Compound & Symmetry & System & Functional & Result \\
\hline
Zn2CdSSe2 & No. 1 & - & PBEsol & orientationally averaged effective hole mass (harmonic average) 0.272 m_e; ΔE_mix vs. R3 Cd3SSe2 and R3 Zn3SSe2 8.010 meV per atom \\
1T-titanium disulfide & - & neutral Ti vacancy defect, biaxially strained by +3% in the (0001) plane, supercell of 27 atoms, sulfur-rich & LDA & formation energy E_f 2.80 eV \\